Formula & Symmetry & Case & Theory & Result \\
\hline
rocksalt magnesium selenide & - & - & DFT (PBEsol) & ε(0) 17.5 \\
AlB$_{2}$N$_{3}$ & Cm & - & DFT (PBEsol) & V/N 8.7 Å³ per atom \\
TaMoN2 & P4/mmm & - & DFT (PBEsol) & density ρ 12.41 g/cm³; avg. NN distance r$_{NN}$ 2.159 Å; cell parameter a 3.074 Å; cell parameter along the c axis 4.319 Å; mean bond length between the Mo site and its 6 nearest neighbours 2.169 Å \\
BiSbSe3 & R3m & -1.5% uniaxial strain along [11-20] & MACE-MPA-0+D3(BJ) (machine-learned potential) & strain energy 0.837 meV atom⁻¹; tension-positive uniaxial stress -0.664 GPa \\